compound, system, method, remark, result
gas-phase dissociation C6H5Cl⁻ (much stretched) → Ph⁻ + Cl, parent molecule: chlorobenzene, ωB97M-V//ωB97X-D3(BJ), not checked against measurements; the ion is at best metastable, dissociation energy at 0 K 2.73 eV
"isolated Ru atom on defective free-standing ML 1H-WS2 (one V_S, upper S sublayer)", at the transition state for passing through, r²SCAN+rVV10, -, height above the sheet's mid-plane -0.55 Å; Bader charge of Ru 0.00 e; Hirshfeld moment of Ru 0.49 μB; net spin moment 2 μB; shortest Ru-W distance 2.20 Å; shortest Ru-S distance 2.25 Å
"NaCl-type Al0.75Sc0.25N with Hf on 18.8% of cation sites, compensated by 6.25% cation-site vacancies", "stress-free, one quasi-random Al24Sc12Hf9N48 cell", HSE06 on r²SCAN+rVV10 geometries, not checked against measurements, highest filled level relative to the wurtzite phase's (aligned at the anions) 0.11 eV; lowest empty level relative to the wurtzite phase's (aligned at the anions) -1.17 eV
gaseous Si(SiH3)F, name: fluoro(silyl)silicon, r²SCAN-D4//ωB97X-D3(BJ), not checked against measurements, vertical electron affinity 1.36 eV; adiabatic electron affinity 1.54 eV; anion vertical detachment energy 1.68 eV